PBE run on Ca3PbF8 (No. 65), -3% biaxial strain in the (001) plane finished: energy relative to the unstrained structure = 10.94 meV atom⁻¹, mean biaxial stress (tension positive) = -3.802 GPa
MACE-MPA-0 (machine-learned potential) run on La2RuCuSb4 (No. 115), -0.5% biaxial strain in the (100) plane finished: energy relative to the unstrained structure = 0.359 meV atom⁻¹, mean biaxial stress (tension positive) = -0.455 GPa
PBEsol run on Mg3ZnO4 (Pmm2), +1.5% biaxial strain in the (010) plane finished: energy relative to the unstrained structure = 3.527 meV atom⁻¹, mean biaxial stress (tension positive) = 3.468 GPa
PET-OMat-S (machine-learned potential) run on HfZrO4 (hafnium zirconate) (No. 7), +0.5% biaxial strain in the (001) plane finished: energy relative to the unstrained structure = 0.786 meV atom⁻¹, mean biaxial stress (tension positive) = 2.186 GPa
PBEsol run on K3TaO8 (I-42m), -0.8% biaxial strain in the (001) plane finished: energy relative to the unstrained structure = 0.824 meV atom⁻¹, mean biaxial stress (tension positive) = -0.854 GPa
PBE run on LuTaO4 (lutetium orthotantalate) (No. 13), -1.5% uniaxial strain along [100] finished: energy relative to the unstrained structure = 1.356 meV atom⁻¹, uniaxial stress (+ tensile, − compressive) = -2.237 GPa
r2SCAN run on PtNiGeSi (No. 31), +2.25% shear strain between [100] and [010] (remark: doubtful: it includes the strain energy of another functional's geometry) finished: energy relative to the unstrained structure = 1.874 meV atom⁻¹
PBE+D3(BJ) run on WMoS2Se2 (No. 6), +3% uniaxial strain along [100] finished: energy relative to the unstrained structure = 9.849 meV atom⁻¹, uniaxial stress (+ tensile, − compressive) = 5.580 GPa
PBEsol run on GaB5As6 (No. 25), -3% uniaxial strain along [001] finished: energy relative to the unstrained structure = 8.538 meV atom⁻¹, uniaxial stress (+ tensile, − compressive) = -5.714 GPa
MACE-MPA-0+D3(BJ) (machine-learned potential) run on Mg2GaAl3O8 (Cm), -1.2% uniaxial strain along [010] finished: energy relative to the unstrained structure = 0.618 meV atom⁻¹, uniaxial stress (+ tensile, − compressive) = -1.641 GPa
PET-OMAD-S (machine-learned potential) run on Zr2InS3 (No. 164), -0.8% biaxial strain in the (10-10) plane finished: energy relative to the unstrained structure = 0.569 meV atom⁻¹, mean biaxial stress (tension positive) = -0.599 GPa
SCAN run on Al2ScInN4 (No. 10), +1.6% uniaxial strain along [001] finished: energy relative to the unstrained structure = 3.104 meV atom⁻¹, uniaxial stress (+ tensile, − compressive) = 6.496 GPa
SevenNet-l3i5 (machine-learned potential) run on Hf2ZrTi2S10, sheet, +1% uniaxial strain in its plane, at right angles to a shortest lattice vector, other dimensions held finished: energy relative to the unstrained structure = 0.788 meV atom⁻¹, 2D uniaxial stress σ (positive in tension) = 0.679 N/m
MACE-MPA-0 (machine-learned potential) run on Ba2TiTaO6 (No. 123), -1% biaxial strain in the (001) plane finished: energy relative to the unstrained structure = 2.762 meV atom⁻¹, mean biaxial stress (tension positive) = -3.257 GPa
AM05 run on KCdSb (P4/nmm), -1.5% uniaxial strain along [110] finished: energy relative to the unstrained structure = 0.859 meV atom⁻¹, uniaxial stress (+ tensile, − compressive) = -0.537 GPa
PET-MAD-S 1.6 (machine-learned potential) run on zinc-blende gallium bismide, -3% biaxial strain in the (110) plane, other dimensions held finished: energy relative to the unstrained structure = 19.73 meV atom⁻¹, mean biaxial stress (tension positive) = -3.531 GPa
MACE-MPA-0 (machine-learned potential) run on LiLaIn6 (No. 123), +2% uniaxial strain along [110] finished: energy relative to the unstrained structure = 1.398 meV atom⁻¹, uniaxial stress (+ tensile, − compressive) = 0.854 GPa
PET-OMat-S (machine-learned potential) run on Y3Sc2AlN6 (P3m1), +1.2% uniaxial strain along [11-20] finished: energy relative to the unstrained structure = 1.342 meV atom⁻¹, uniaxial stress (+ tensile, − compressive) = 2.857 GPa
PBE run on Cd3Ga2SnO8 (No. 8), +1% biaxial strain in the (100) plane finished: energy relative to the unstrained structure = 1.321 meV atom⁻¹, mean biaxial stress (tension positive) = 1.725 GPa
PET-MAD-S 1.6 (machine-learned potential) run on ReMoO6 (P6/mmm), +3% biaxial strain in the (10-10) plane, other dimensions held finished: energy relative to the unstrained structure = 35.33 meV atom⁻¹, mean biaxial stress (tension positive) = 12.15 GPa
r2SCAN run on SiC (I-4m2), -2% biaxial strain in the (001) plane (remark: doubtful) finished: energy relative to the unstrained structure = 6.058 meV atom⁻¹
SevenNet-0 (machine-learned potential) run on Ir2Co3Ni (No. 12), +1.2% uniaxial strain along [001] finished: energy relative to the unstrained structure = 0.971 meV atom⁻¹, uniaxial stress (+ tensile, − compressive) = 2.078 GPa
PBE run on CaMg2Sb2 (No. 164), +1% uniaxial strain along [11-20], other dimensions held finished: energy relative to the unstrained structure = 0.677 meV atom⁻¹, uniaxial stress (+ tensile, − compressive) = 0.764 GPa
PBE run on Fe3Co2Mn (No. 123), -3% biaxial strain in the (001) plane (remark: doubtful) finished: energy relative to the unstrained structure = 14.07 meV atom⁻¹